compound; symmetry; theory; remark; result
orthorhombic Ca₂CdPAs; #36; r²SCAN; -; "directional harmonic mean hole mass ⟨1/mh*⟩⁻¹ 0.378 m0; shear modulus (VRH average) 32.71 GPa; Young's modulus (Voigt–Reuss–Hill average) 80.97 GPa; Poisson's ratio (Hill) 0.238; isotropic aggregate VP 4.875 km/s; polycrystalline transverse sound velocity 2.859 km/s"
monoclinic Sc₂CrF₈; #12; PBEsol+U; doubtful; directional harmonic mean hole mass ⟨1/mh*⟩⁻¹ 2.768 m0
NaLi5Te2F2; I4/mmm; r²SCAN; doubtful; directional harmonic mean hole mass ⟨1/mh*⟩⁻¹ 0.379 m0
monoclinic Al₃InO₆; #8; GGA-PBEsol; -; "directional harmonic mean hole mass ⟨1/mh*⟩⁻¹ 2.850 m0; formation energy referenced to the C2/m phases of In₂O₃ and Al₂O₃ 41.82 meV per atom"
hexagonal Ca₂Pb₃As₃O₁₂Br; #176; r²SCAN; -; "directional harmonic mean hole mass ⟨1/mh*⟩⁻¹ 1.299 m0; highest phonon frequency at q = 0 for the cell used in the calculation 884.0 cm^-1"
monoclinic YScC₃N₆; #8; GGA-PBEsol; doubtful; directional harmonic mean hole mass ⟨1/mh*⟩⁻¹ 1.288 m0
rhombohedral CsRbI₂Cl₁₂; #166; SCAN; -; "directional harmonic mean hole mass ⟨1/mh*⟩⁻¹ 1.214 m0; formation energy referenced to the R-3m phases of CsICl₆ and RbICl₆ -0.544 meV per atom"
K5LiSb2; R-3m; HISS; doubtful; directional harmonic mean hole mass ⟨1/mh*⟩⁻¹ 1.117 m0
monoclinic AlInGa₄Te₃S₃; #8; PBEsol+D3; doubtful; directional harmonic mean hole mass ⟨1/mh*⟩⁻¹ 0.313 m0
Rb4AlIn2GaAs4O2; P1; r²SCAN; doubtful; directional harmonic mean hole mass ⟨1/mh*⟩⁻¹ 0.430 m0
Cs4H3Br; Pmmm; MS2; doubtful; directional harmonic mean hole mass ⟨1/mh*⟩⁻¹ 1.074 m0
orthorhombic InAlS₂Se; #36; rev-vdW-DF2; -; directional harmonic mean hole mass ⟨1/mh*⟩⁻¹ 0.805 m0